rutile VO2 (P42/mnm), (100) surface, 11.5 Å film; DFT (PBE); mean distance to the nearest neighbour: 1.855 Å; distance between the film's outermost nuclei: 11.11 Å; shortest distance between two atoms: 1.746 Å